{"compound": "manganese at the Σ5 (210)[001] symmetric tilt grain boundary in bcc molybdenum", "system": "one segregated atom for every 0.89 nm² of boundary", "method": "r²SCAN", "remark": "only its sign was checked against measurements; the fracture surfaces are metastable", "Rice-Wang change in the work of separation per solute atom (negative if embrittling) (solute at its most stable site on either fracture surface) [eV]": -0.93, "change in the work of separation per area (solute at its most stable site on either fracture surface) [J/m²]": -0.17}
{"compound": "RuAl(110)/TiN(111) CSL heterointerface (Ti-terminated TiN) with interstitial F", "system": "one solute atom per 1.64 nm², with TiN strained 1.7% and -1.2% to fit a 13:21 surface-cell match at 11.3° rotation", "method": "GGA-PBEsol", "remark": "the same calculation in r2SCAN missed its lab check; an idealized interface, with no sites tried inside the TiN; the conductor would break within itself first", "Rice-Wang change in the work of separation per solute atom (negative if embrittling) (solute on the RuAl fracture surface) [eV]": -1.48}
{"compound": "Co at the coincidence boundary between Mo (001) and TiN (001)", "system": "one solute atom per 0.79 nm², with TiN strained -0.7% and -0.7% to fit a 8:9 surface-cell match at 45° rotation", "method": "GGA-PBEsol", "remark": "the same calculation in r2SCAN missed its lab check; an idealized interface, with no sites tried inside the TiN", "Rice-Wang change in the work of separation per solute atom (negative if embrittling) (solute on the TiN fracture surface) [eV]": 4.54}
{"compound": "C54 TiSi2 with P substituted on Si sites at the (131) twin boundary", "system": "one solute per 0.73 nm² of boundary, lattice parameters ordered a < b < c", "method": "RPBE", "remark": "not checked against measurements", "Rice-Wang change in the work of separation per solute atom (negative if embrittling) (solute at its most stable site on either fracture surface) [eV]": -0.38}
{"compound": "Sn substituting for Al at the (101)[010] symmetric tilt grain boundary in θ-CuAl2", "system": "one solute atom per 0.92 nm²", "method": "GGA-PBEsol", "remark": "not checked against measurements; a lower structure of the clean boundary exists", "Rice-Wang change in the work of separation per solute atom (negative if embrittling) (solute at its most stable site on either fracture surface) [eV]": -0.62}
{"compound": "interstitial F at the Σ5 (210)[001] symmetric tilt grain boundary in CsCl-type NiAl", "system": "one solute atom per 0.73 nm²", "method": "RPBE", "remark": "not checked against measurements", "Rice-Wang change in the work of separation per solute atom (negative if embrittling) (solute at its most stable site on either fracture surface) [eV]": -2.88}
{"compound": "Cl solute at a Σ27 [1-10](115) symmetric tilt GB in FCC Cu", "system": "one segregated atom for every 1.00 nm² of boundary", "method": "GGA-PBEsol", "remark": "only its sign in r2SCAN was checked against measurements", "Rice-Wang change in the work of separation per solute atom (negative if embrittling) (solute left where the cleavage finds it) [eV]": -2.60}
{"compound": "interstitial C at the NiAl(110)/Ru(0001) coincidence interface", "system": "A = 0.93 nm² per solute, coincidence lattice of 8:15 surface meshes, azimuthal rotation 30°, Ru strained by -0.2% and -2.2%", "method": "RPBE", "remark": "the same calculation in r2SCAN missed its lab check; an idealized interface, with no sites tried inside the Ru; the conductor would break within itself first", "Rice-Wang change in the work of separation per solute atom (negative if embrittling) (solute on the Ru fracture surface) [eV]": -0.51}
{"compound": "Al substituting for Si at the coincidence interface of C54 TiSi2(001) with Ru(0001)", "system": "one solute atom every 0.79 nm², ruthenium strained 2% and 1.4% to fit a 1:3 ratio of surface cells at 29.9° rotation, in the setting with a shortest and c longest", "method": "RPBE", "remark": "the same calculation in r2SCAN missed its lab check; an idealized interface, with no sites tried inside the Ru; the conductor would break within itself first", "Rice-Wang change in the work of separation per solute atom (negative if embrittling) (solute on the TiSi2 fracture surface) [eV]": -0.40}
{"compound": "O at the coincidence interface of Al(111) with Ti-terminated TiN(111)", "system": "one solute atom per 0.90 nm², matched at 13:12 surface cells, rotated by 16.1°, TiN strained by -1.7% and -1.7%", "method": "r²SCAN", "remark": "this method missed its lab check; an idealized interface, with no sites tried inside the TiN; the fracture surfaces are metastable; the conductor would break within itself first", "Rice-Wang change in the work of separation per solute atom (negative if embrittling) (solute on the Al fracture surface) [eV]": -0.75, "change in the work of separation per area (solute on the Al fracture surface) [J/m²]": -0.13}
{"compound": "F solute at the CSL-matched Mo(110)‖Ti(0001) interface", "system": "A = 1.05 nm² per solute, coincidence lattice of 15:14 surface meshes, azimuthal rotation 0.4°, Ti strained by 1.4% and -0.6%", "method": "r²SCAN", "remark": "this method missed its lab check; an idealized interface, with no sites tried inside the Ti; the partner has distorted; a lower, rearranged form isn't counted; the host has moments that may be an artifact", "Rice-Wang change in the work of separation per solute atom (negative if embrittling) (solute on the Mo fracture surface) [eV]": -0.34, "change in the work of separation per area (solute on the Mo fracture surface) [J/m²]": -0.05}
{"compound": "N at the Σ5 symmetric tilt grain boundary on the (310) plane with [001] tilt axis in fcc Rh", "system": "one segregated atom for every 0.91 nm² of boundary", "method": "RPBE", "remark": "only its sign in r2SCAN was checked against measurements", "Rice-Wang change in the work of separation per solute atom (negative if embrittling) (solute left where the cleavage finds it) [eV]": -1.07}
{"compound": "P impurity at a coherent Rh(111)–Ru(0001) interface", "system": "A = 0.75 nm² per solute, coincidence lattice of 1:1 surface meshes, azimuthal rotation 0°, Ru strained by -0.6% and -0.6%", "method": "r²SCAN", "remark": "this method missed its lab check; an idealized interface, with no sites tried inside the Ru; the host has moments that may be an artifact; the conductor would break within itself first", "Rice-Wang change in the work of separation per solute atom (negative if embrittling) (solute on the Rh fracture surface) [eV]": -1.85, "change in the work of separation per area (solute on the Rh fracture surface) [J/m²]": -0.39}
{"compound": "interstitial F solute at the symmetric tilt grain boundary of C11b MoSi2 with boundary plane (103) and tilt axis [010]", "system": "one segregated atom for every 0.99 nm² of boundary", "method": "GGA-PBEsol", "remark": "not checked against measurements", "Rice-Wang change in the work of separation per solute atom (negative if embrittling) (solute at its most stable site on either fracture surface) [eV]": -4.69}
{"compound": "sulfur impurity at the CSL Σ7 (21-30)[0001] symmetric tilt boundary in close-packed hexagonal ruthenium", "system": "one segregated atom for every 0.61 nm² of boundary", "method": "RPBE", "remark": "only its sign in r2SCAN was checked against measurements; the host has moments that may be an artifact", "Rice-Wang change in the work of separation per solute atom (negative if embrittling) (solute at its most stable site on either fracture surface) [eV]": -2.68}
{"compound": "P substituting for Si at the coincidence interface of Si-terminated CoSi2(111) with Ru(0001)", "system": "one solute atom per 0.86 nm², matched at 7:13 surface cells, rotated by 5.2°, Ru strained by 2% and 2%", "method": "GGA-PBEsol", "remark": "the same calculation in r2SCAN missed its lab check; an idealized interface, with no sites tried inside the Ru; the conductor would break within itself first", "Rice-Wang change in the work of separation per solute atom (negative if embrittling) (solute on the CoSi2 fracture surface) [eV]": -0.40}
{"compound": "Sn at the Cu(111)/TiN(111) coincidence interface with Ti-terminated TiN", "system": "one solute atom per 0.66 nm², with TiN strained -2.4% and -2.4% to fit a 4:3 surface-cell match at 30° rotation", "method": "GGA-PBEsol", "remark": "the same calculation in r2SCAN missed its lab check; an idealized interface, with no sites tried inside the TiN; the conductor would break within itself first", "Rice-Wang change in the work of separation per solute atom (negative if embrittling) (solute on the TiN fracture surface) [eV]": -0.92}
{"compound": "Cd at the Σ7 symmetric tilt GB with (321) boundary plane and [-111] rotation axis in fcc Al", "system": "one segregated atom for every 1.19 nm² of boundary", "method": "GGA-PBEsol", "remark": "only its sign in r2SCAN was checked against measurements", "Rice-Wang change in the work of separation per solute atom (negative if embrittling) (solute left where the cleavage finds it) [eV]": -0.16}
{"compound": "Cl substituting for Co at the CoAl(110)/Si-terminated 3C-SiC(111) coincidence interface", "system": "one solute atom per 0.90 nm², with SiC strained 3.1% and -3.3% to fit a 8:11 surface-cell match at 12.4° rotation", "method": "RPBE", "remark": "the same calculation in r2SCAN missed its lab check; an idealized interface, with no sites tried inside the SiC; the host has moments that may be an artifact; the interface was relaxed in a higher electronic state; includes a transfer of charge that parted faces wouldn't have", "Rice-Wang change in the work of separation per solute atom (negative if embrittling) (solute on the SiC fracture surface) [eV]": -3.56}
{"compound": "In at the coincidence interface of Cu(111) with Si-terminated 3C-SiC(111)", "system": "one solute atom per 0.72 nm², matched at 13:9 surface cells, rotated by 13.9°, SiC strained by -1.4% and -1.4%", "method": "RPBE", "remark": "the same calculation in r2SCAN missed its lab check; an idealized interface, with no sites tried inside the SiC; the conductor would break within itself first", "Rice-Wang change in the work of separation per solute atom (negative if embrittling) (solute on the Cu fracture surface) [eV]": -0.87}
{"compound": "interstitial F at the coincidence interface of tetragonal WSi2(110) with Ti-terminated TiN(111)", "system": "one solute atom per 0.71 nm², matched at 4:9 surface cells, rotated by 0.2°, TiN strained by 1.2% and 0.4%", "method": "r²SCAN", "remark": "this method missed its lab check; an idealized interface, with no sites tried inside the TiN; the conductor would break within itself first", "Rice-Wang change in the work of separation per solute atom (negative if embrittling) (solute on the WSi2 fracture surface) [eV]": -2.50, "change in the work of separation per area (solute on the WSi2 fracture surface) [J/m²]": -0.57}
{"compound": "S at the Cu(111)/β-Si3N4(0001) coincidence interface", "system": "one solute atom per 0.50 nm², with Si3N4 strained -0.3% and -0.3% to fit a 9:1 surface-cell match at 0° rotation", "method": "GGA-PBEsol", "remark": "the same calculation in r2SCAN missed its lab check; an idealized interface, with no sites tried inside the Si3N4; the conductor would break within itself first; the fracture surfaces are metastable; includes a transfer of charge that parted faces wouldn't have", "Rice-Wang change in the work of separation per solute atom (negative if embrittling) (solute on the Si3N4 fracture surface) [eV]": -0.77}
{"compound": "IrAl (CsCl prototype), Σ3 (111)[1-10] symmetric tilt GB, H interstitial", "system": "one segregated atom for every 0.62 nm² of boundary", "method": "r²SCAN", "remark": "not checked against measurements; the fracture surfaces are metastable", "Rice-Wang change in the work of separation per solute atom (negative if embrittling) (solute at its most stable site on either fracture surface) [eV]": -1.04, "change in the work of separation per area (solute at its most stable site on either fracture surface) [J/m²]": -0.27, "free-surface segregation energy from an interstitial site in bulk IrAl (negative if bound) (solute at its most stable site on either fracture surface) [eV]": -2.66}
{"compound": "Cl substituting for Cu at the coincidence interface of Al-terminated θ-CuAl2(001) with two sheets of graphene", "system": "one solute atom per 1.08 nm², matched at 3:20 surface cells, rotated by 15°, graphene strained by 3.5% and -0.4%", "method": "r2SCAN+rVV10", "remark": "the same calculation in r2SCAN missed its lab check; an idealized interface, with no sites tried inside the graphene", "Rice-Wang change in the work of separation per solute atom (negative if embrittling) (solute on the CuAl2 fracture surface) [eV]": -0.61, "change in the work of separation per area (solute on the CuAl2 fracture surface) [J/m²]": -0.09}
{"compound": "copper substituted for silicon at the (114)[1-10] symmetrical tilt grain boundary in C11b-structured WSi2", "system": "one segregated atom for every 0.82 nm² of boundary", "method": "GGA-PBEsol", "remark": "not checked against measurements", "Rice-Wang change in the work of separation per solute atom (negative if embrittling) (solute left where the cleavage finds it) [eV]": 0.70}
{"compound": "RuAl (CsCl prototype), Σ5 (310)[001] symmetric tilt GB, Co on Al site", "system": "one segregated atom for every 0.84 nm² of boundary", "method": "RPBE", "remark": "not checked against measurements; the host has moments that may be an artifact", "Rice-Wang change in the work of separation per solute atom (negative if embrittling) (solute left where the cleavage finds it) [eV]": 0.45}
{"compound": "C at the coincidence heterointerface of Ir(111) on Si-terminated 3C-SiC(111)", "system": "one solute atom per 0.77 nm², with SiC strained 1.9% and 1.9% to fit a 4:3 surface-cell match at 30° rotation", "method": "GGA-PBEsol", "remark": "the same calculation in r2SCAN missed its lab check; an idealized interface, with no sites tried inside the SiC; the conductor would break within itself first; includes a transfer of charge that parted faces wouldn't have", "Rice-Wang change in the work of separation per solute atom (negative if embrittling) (solute on the SiC fracture surface) [eV]": -1.46}
{"compound": "interstitial N at the MoSi2(110)/TaN(0001) coincidence interface (tetragonal MoSi2, Ta-terminated WC-type TaN)", "system": "one solute atom per 0.71 nm², with TaN strained 2.8% and 2.5% to fit a 4:9 surface-cell match at 0.1° rotation", "method": "RPBE", "remark": "the same calculation in r2SCAN missed its lab check; an idealized interface, with no sites tried inside the TaN; the conductor would break within itself first", "Rice-Wang change in the work of separation per solute atom (negative if embrittling) (solute on the MoSi2 fracture surface) [eV]": -0.20}
{"compound": "Ti at the Mo(110)/β-Si3N4(0001) coincidence interface", "system": "one solute atom per 1.05 nm², with Si3N4 strained 3.6% and 1.5% to fit a 15:2 surface-cell match at 19.5° rotation", "method": "r²SCAN", "remark": "this method missed its lab check; an idealized interface, with no sites tried inside the Si3N4; includes a transfer of charge that parted faces wouldn't have", "Rice-Wang change in the work of separation per solute atom (negative if embrittling) (solute on the Si3N4 fracture surface) [eV]": -0.03, "change in the work of separation per area (solute on the Si3N4 fracture surface) [J/m²]": 0.00}
{"compound": "Zn at the coincidence interface of Ru(0001) with Al-terminated α-Al2O3(0001)", "system": "one solute atom per 0.76 nm², with Al2O3 strained -1.6% and -1.6% to fit a 3:1 surface-cell match at 30° rotation", "method": "RPBE", "remark": "the same calculation in r2SCAN missed its lab check; an idealized interface, with no sites tried inside the Al2O3; the cell's two interfaces act on each other across the thin layer", "Rice-Wang change in the work of separation per solute atom (negative if embrittling) (solute on the Ru fracture surface) [eV]": -0.49}
{"compound": "Si-site Cu at the Σ11 symmetric tilt grain boundary with (113) boundary plane and [1-10] tilt axis in fluorite NiSi2", "system": "one segregated atom for every 0.72 nm² of boundary", "method": "RPBE", "remark": "not checked against measurements", "Rice-Wang change in the work of separation per solute atom (negative if embrittling) (solute left where the cleavage finds it) [eV]": 1.00}
{"compound": "Co at the coincidence interface of Mo(110) with Ta-terminated WC-type TaN(0001)", "system": "one solute atom per 1.05 nm², matched at 15:14 surface cells, rotated by 0.4°, TaN strained by 1.4% and -0.7%", "method": "r²SCAN", "remark": "this method missed its lab check; an idealized interface, with no sites tried inside the TaN; the host has moments that may be an artifact", "Rice-Wang change in the work of separation per solute atom (negative if embrittling) (solute on the TaN fracture surface) [eV]": -0.41, "change in the work of separation per area (solute on the TaN fracture surface) [J/m²]": -0.06}